First-principles data

| crystal | space group | functional | result |
|---|---|---|---|
| monoclinic HoScO₂Cl₂ | P2₁/m, #11 | r2SCAN+rVV10 | modulus of elasticity in shear 27.2 GPa; Young's modulus 68.5 GPa |
| ScOBr·H2O | P21/m | r2SCAN+rVV10 | formation energy per atom -2.1 eV/atom |
| GdAg2Hg4 | I4/mmm | r²SCAN | largest atom-resolved magnetic moment 7.14 Bohr magnetons; magnetic polarization J 0.00 T; modulus of the electron spin polarization P(E_F) 0.0 %; FM stabilisation energy against the most favourable competing order -7 meV per magnetic atom |
| tetragonal YAuTe₂ | P-42₁m, #113 | r2SCAN+rVV10 | net magnetic moment μ 0.0 μ_B/atom |
| hexagonal TaWC₂ | P6₃mc, #186 | r²SCAN | net magnetic moment μ 0.0 μ_B/atom |
| tetragonal RaGa₂Te₄ | I-4, #82 | HSE | calculated electronic band gap 2.4 eV |
| Cu2MgO2 | P41212 | r²SCAN | formation energy per atom -1.4 eV/atom |
| rhombohedral FeCrO₃ | R3c, #161 | r²SCAN | formation energy per atom -2.0 eV/atom |
| WCrSi | Cmcm | r²SCAN | modulus of elasticity in shear 150 GPa; Young's modulus 376 GPa |
| tetragonal W₃Re₃Os₂Al₈ | P4mm, #99 | r²SCAN | atomic volume 14 A^3/atom |
| trigonal LiNiAlO₃ | P3₁12, #151 | r2SCAN+U | atomic volume 8 A^3/atom |
| O3-KCrS₂ | - | r²SCAN | density 3.16 g/cm^3; E_coh 3.82 eV/atom |
| orthorhombic KTiF₄ | Cmcm, #63 | r2SCAN+rVV10 | calculated direct band gap 1.07 eV |
| MnAs2 | I4/mcm | r²SCAN | largest atom-resolved magnetic moment 2.62 Bohr magnetons; magnetic polarization J 0.50 T |
| tetragonal UBiPo | I4/mmm, #139 | r2SCAN+rVV10 | atomic volume 32 A^3/atom |
| orthorhombic TbCoGa | Pnma, #62 | GGA-PBE | formation energy per atom -0.5 eV/atom |